Calculations on Vac_As× (site 3 of 4) in Ga₃PAs₂ (Pm) (24-atom simulation cell, with respect to the elemental phases) with r2SCAN meta-GGA yield an E_form of 3.4 eV.
With DFT (PBEsol), we obtain for TaRhCoZn (I-4m2) (remark: without LO-TO splitting) a highest phonon wavenumber at q = 0 (without LO–TO splitting) of 228 cm^-1.
With HSE06 hybrid DFT, we obtain for the (10-10) surface plane of ZrTa₂ (P6₃/mmc) (14.4 Å thick layer) a calculated band gap Eg of 0.0 eV.
With r2SCAN meta-GGA, we obtain for the (100) surface plane of CdZn₂SeTe₂ (I-4m2) (10.7 Å thick layer) an electron affinity χ of 3.7 eV.
With r2SCAN+D3(BJ)-ATM, we obtain for the (10-10) surface plane of Hf₆CuTe₂ (P-62m) (6.5 Å thick layer) a surface energy of 1.5 J m-2.
Calculations on La2CoIr3 (R-3m) with DFT (PBEsol) yield a bulk modulus B of 179 GPa.
With DFT (PBEsol), we obtain for S_B (next to 1 B and 2 C) in YB₂C (Pbam) (1 out of 16) a substitution energy of 2.3 eV.
With mTASK, we obtain for an ultrathin sheet of SnSSe (C2/m) (2-layer) an electron affinity χ of 4.7 eV.
Calculations on Ga_Si (site 1 of 4) in TiSi₄TaC₆ (P3m1) (1 out of 16) with r2SCAN meta-GGA yield a lattice parameter along the a axis of 3.176 angstrom, a lattice constant c of 15.82 angstrom, a mean distance between the dopant and its 4 nearest neighbours of 2.030 angstrom and an atomic volume change ΔΩ/Ω0 of 0.656 %.
Calculations on the (110) surface plane of aluminum orthovanadate (Cmcm) (9.1 Å thick layer) with HSE06 hybrid DFT yield a calculated smallest valence-to-conduction band gap at the same k-point of 2.881 eV.
Calculations on Mgᵢ× in MgMnCr₄Se₈ (F-43m) (supercell of 28 atoms) with DSH (remark: doubtful) yield a calculated maximum gap around the Fermi energy of 0.533 eV and a calculated highest occupied to lowest unoccupied eigenvalue gap of 0.533 eV.
With TM, we obtain for Y_Hf in Hf₄AlP (P4/mcc) (1 out of 16) a mean density of states in a window of roughly ±0.4 eV centred on EF of 0.694 states/eV per atom.
Calculations on Rb4CdP2 (R-3m) with r2SCAN+D3(BJ) yield a directional harmonic mean hole mass ⟨1/mh*⟩⁻¹ of 2.173 m_e.
Calculations on Al5P2As3 (Imm2) with WC yield a calculated band gap Eg of 1.2 eV.
Calculations on the (11-20) surface of CaLaAsSe (R3m) (8.6 Å film) with HSE06 hybrid DFT yield an electron affinity χ of 2.7 eV.
Calculations on Ga4Si2TeSe (I-4) with r2SCAN meta-GGA yield a cell volume per atom of 24 Å³/atom.